Calculated properties

Q: What does r²SCAN ΔSCF on r²SCAN+rVV10 geometries give for a C atom (in a molecule with no bond to the surface; bonded to 3 H and C; one of 4 alike) of intact adsorbed Zr(NEtMe)4 on amorphous SiO2 with 4.1 Si-CH3 per nm² (coverage 0.69 per nm²) (remark: not checked against measurements; one small patch, and a learned potential made the glass)?
A: The core-level C 1s binding-energy shift (relative to C bonded to 3 H and C in gaseous Zr(NEtMe)4) is -0.83 eV, the initial-state part of the C 1s shift (relative to C bonded to 3 H and C in gaseous Zr(NEtMe)4) is -0.21 eV and the final-state (screening) part of the C 1s shift (relative to C bonded to 3 H and C in gaseous Zr(NEtMe)4) is -0.62 eV.

Task: estimate the r²SCAN-D4//ωB97X-D3(BJ) result for the appearance of Br⁺ from gaseous SiBr2I under electron impact (co-products: SiBrI + 2 e⁻) (remark: not checked against measurements).
Answer: thermodynamic threshold (T = 0 K) 14.34 eV

Task: estimate the r2SCAN result for an O atom (bonded to 4 In; 3.04 Å from the defect) at an O vacancy (charge +2; the missing O was bonded to 3 In; nearest metals In at 2.3 Å, In at 2.3 Å, In at 2.5 Å, In at 3.1 Å and In at 3.2 Å) in In-Ga-Zn oxide (amorphous, 10:1:1 metal atomic ratio) (remark: such values missed their lab check; a learned potential made the glass).
Answer: ¹⁷O quadrupole coupling C_Q (eQV_zz/h) 3.63 MHz and asymmetry ηQ of the quadrupole coupling tensor 0.55

Q: What does DD-PBE0 give for interstitial O in amorphous InGaZnO4 (cooling rate of 270 × 10¹² K/s) (at a site where it rests at charge 0 as a peroxide ion, with O bonded to Ga at 1.84 Å, Zn at 2.01 Å, and O bonded to In at 2.13 Å, Fermi level at the conduction band minimum, against ½O2) (remark: a learned potential made the glass; not checked against measurements, and a related check on crystals missed; one site in one model)?
A: The formation energy in charge state 0 is 1.08 eV and the formation energy in charge state -2 is -1.75 eV.

Task: estimate the HSE06 result for a Si dangling bond (backed by two N and one O) with P in place of the Si near the interface of Si4O5N2 on Si(001) (4.1 Å into the amorphous Si4O5N2 from interface 1) (remark: one site in one model; one charge is only metastable; includes a wider rearrangement of the stack; this method missed its lab check).
Answer: 0/-1 CTL with respect to the VBM of Si 2.26 eV

Q: What does HSE06 on r²SCAN geometries give for an O atom (bonded to 2 In and 2 Zn; 3.72 Å from the defect) at interstitial H (charge -1; as a hydroxyl; nearest metals In at 2.4 Å, In at 2.5 Å, Ga at 2.9 Å, Ga at 2.9 Å and In at 3.1 Å) in In-Ga-Zn oxide (amorphous, 4:2:3 metal atomic ratio) (remark: such values missed their lab check; a learned potential made the glass; it may ionize in a larger cell; metals trap two of the electrons, and in HSE06 such forms are almost never as stable as charge +1; includes a lasting rearrangement of the glass)?
A: The ¹⁷O quadrupole coupling C_Q (eQV_zz/h) is 2.09 MHz.

Q: What does rev-vdW-DF2 give for surface decomposition of AlClF2* to AlClF* + F* on the Al termination of Al3Ti(110) (remark: this method puts whole depositions too far uphill)?
A: The reaction energy for separately adsorbed reactants and products is 0.50 eV.

Q: What does PBE0-D3(BJ) on r²SCAN+rVV10 geometries give for the reaction Ti-O + NH3 → Ti-NH2 + H-O of one molecule with one Ti-O bond in amorphous-phase TiO2 (at one 1.82 Å bond picked as typical, with the attacked Ti bonded to 5 O, and the leaving O to 2 Ti at an angle of 146° to the bond) (remark: the same calculation in r2SCAN+rVV10 missed its lab check on reaction energies; a learned potential made the glass; other bonds change too; the search is unsure in glasses with a metal; the attacked bond doesn't fully break)?
A: The energy of reaction from the separated gas molecule and glass, negative when energetically favored is 1.27 eV.

Task: estimate the DD-r²SCAN result for a molybdenum dopant on an indium site (MoIn) in bixbyite In2O3 (Ia-3, No. 206) (on the In site with 6 O neighbours at a mean 2.19 Å, net spin 1 μB at charge +2 and 2 μB at charge +1, in a metastable form at charge +2) (remark: the host also self-traps holes; such values missed their lab check).
Answer: FWHM at 0 K of the luminescence from hole capture by a centre of charge +1 0.54 eV

Task: estimate the PBE0-D3(BJ)/SMD//B3LYP-D4 result for the aqueous cleavage of the Si-C bond of Si(OH)3-CH2SiH3 (a cluster model of SiC or SiCO) by water (1 further explicit water, in pure water, direct path with no adduct) (remark: this method missed its lab check).
Answer: Gibbs free energy of association of the separated reactants into the reactant complex at 25 °C 9.0 kJ mol⁻¹, Gibbs energy of the transition state relative to the separated reactants (Si-O forms, Si-C breaks and H transfer, 25 °C) 187.8 kJ/mol and ΔG of the product complex vs. separated reactants (25 °C) -57.5 kJ mol⁻¹

Q: What does harmonic transition-state theory on optB88-vdW//rev-vdW-DF2 give for the reaction CuCl* + BH2* → Cu* + BH2Cl* on Cu(111) (remark: the same calculation in rev-vdW-DF2 missed its lab check on barriers; the saddle is only one stage's, and another may be higher; DFT didn't follow the whole path)?
A: The log10(kf/s⁻¹) at 200 °C, per site at unit coverages is 11.2, the log10(kf/s⁻¹) at 300 °C, per site at unit coverages is 11.4, the log10(kf/s⁻¹) at 400 °C, per site at unit coverages is 11.5 and the log10 of the reverse rate constant in s⁻¹ at 300 °C, per site at unit coverages is 11.9.

Q: What does transition-state theory on RPBE//r²SCAN+rVV10 give for the etch step Cl2(g) → Cl (held as an anion, near the surface but with no covalent bond to it) + Cl (on the site's own Ge and its neighbour Si), with the surface's Ge-Si (the named bond) parted (the first reaction of Cl2 near the Ge-Si dimer bond of (*Si)2(*SiCl)GeCl) on Si0.5Ge0.5(100)-(2×1), with one Cl on each dimer atom (at a site where one Si atom starts bonded to Cl at 2.04, Ge at 2.38, Ge at 2.39, Ge at 2.46 Å, 1.22 nm² cell) (remark: r2SCAN+rVV10 missed its lab check on barriers; another bond may react more easily; one random arrangement of the alloy)?
A: The lg(r/s⁻¹) per free surface site at 25 °C, starting from the gas at a pressure of 1 Torr is -17.3, the lg(r/s⁻¹) per free surface site at 250 °C, starting from the gas at a pressure of 1 Torr is -8.8 and the lg(r/s⁻¹) per free surface site at 600 °C, starting from the gas at a pressure of 1 Torr is -4.2.